According to r²SCAN+D3(BJ), a two-dimensional structure of ErSCl (Pmmn, No. 59) (layer count 1) has a theoretical band gap of 0.7 eV.
At the r²SCAN+D3(BJ)-ATM level, Li2CaGe (Fm-3m) (remark: doubtful: the gap is so narrow that the bands may be crossed or inverted) shows a theoretical band gap of 0.1 eV.
At the GGA-PBEsol level, the (001) face of ScIrO<sub>4</sub> (P2<sub>1</sub>/c, No. 14) (d<sub>slab</sub> = 10.5 Å) shows a theoretical band gap of 0.0 eV.
According to r²SCAN, a (100) film of BaYb2NiO5 (about 7 Å thick, with Pt for the outermost Ni) (remark: 4f levels left out) has a theoretical band gap of 0.4 eV.
According to HSE, the (010) face of HfNiP (Pnma, No. 62) (d<sub>slab</sub> = 7.3 Å) has a theoretical band gap of 0.0 eV.
At the HSE level, a slab model of the (001) surface of Au<sub>2</sub>Al (~11 Å thick) shows a theoretical band gap of 0.0 eV.
At the HISS level, MnFeCo<sub>4</sub>Ni<sub>4</sub> (Pmm2, No. 25) (remark: doubtful: the cell isn't fully relaxed) shows a theoretical band gap of 0.0 eV.
According to rVV10, a two-dimensional structure of BiSb<sub>2</sub>GaTe<sub>6</sub> (Cm, No. 8) (3-layer slab) has a theoretical band gap of 0.3 eV.
According to HSE, the (100) face of ZrNb<sub>2</sub>VN<sub>4</sub> (Imm2, No. 44) (d<sub>slab</sub> = 5.9 Å) has a theoretical band gap of 0.0 eV.
According to GGA-PBEsol, the (110) surface of Mg4Sc3Ag (P4/mmm) (12.3 Å film) has a theoretical band gap of 0.0 eV.
At the HSE level, Ba<sub>5</sub>Cd<sub>6</sub> (P-6m2, No. 187) shows a theoretical band gap of 0.0 eV.
At the HSE12 level, the (100) surface of CaAu4Cd2 (I4/mmm) (7.1 Å film) shows a theoretical band gap of 0.0 eV.
At the GGA-PBEsol level, the (110) face of TiFe<sub>2</sub>In (P4/mmm, No. 123) (d<sub>slab</sub> = 4.2 Å) (remark: doubtful) shows a theoretical band gap of 0.0 eV.
At the HISS level, the (10-11) face of FeNi<sub>6</sub> (R-3, No. 148) (d<sub>slab</sub> = 12.3 Å) shows a theoretical band gap of 0.0 eV.
At the r²SCAN level, a two-dimensional structure of PbSnS<sub>2</sub> (P2<sub>1</sub>/c, No. 14) (2-layer slab) shows a theoretical band gap of 1.6 eV. In experiments on bulk PbSnS2 (Pnma), the optical gap is 1.05 eV.
According to LDA (VWN), the (10-10) face of Ta<sub>2</sub>Nb (P-3m1, No. 164) (d<sub>slab</sub> = 8.0 Å) has a theoretical band gap of 0.0 eV.
At the DFT-LDA level, Sn<sub>2</sub>SSe (Pmc2<sub>1</sub>, No. 26) shows a theoretical band gap of 0.6 eV.
According to r²SCAN, the (10-10) face of ScZr<sub>2</sub>N<sub>3</sub> (P-3m1, No. 164) (d<sub>slab</sub> = 11.1 Å) has a theoretical band gap of 0.0 eV.
According to HSE, VW<sub>8</sub>Mo<sub>4</sub> (R-3m, No. 166) has a theoretical band gap of 0.0 eV.
At the N12-SX level, the (110) face of Sr<sub>3</sub>PbTe<sub>4</sub> (P4/mmm, No. 123) (d<sub>slab</sub> = 16.4 Å) shows a theoretical band gap of 2.0 eV.
At the HSE level, the (110) face of TaCoCuAl (P4mm, No. 99) (d<sub>slab</sub> = 4.0 Å) shows a theoretical band gap of 0.0 eV.
According to HSEsol, the (100) face of NbMo (P4/nmm, No. 129) (d<sub>slab</sub> = 6.8 Å) has a theoretical band gap of 0.0 eV.
At the HSE level, the (11-20) face of Fr<sub>2</sub>HCl (R-3m, No. 166) (d<sub>slab</sub> = 14.2 Å) shows a theoretical band gap of 3.3 eV.
At the DFT-LDA level, the (110) face of SrV<sub>2</sub>O<sub>6</sub> (C2/m, No. 12) (d<sub>slab</sub> = 13.4 Å) shows a theoretical band gap of 2.3 eV.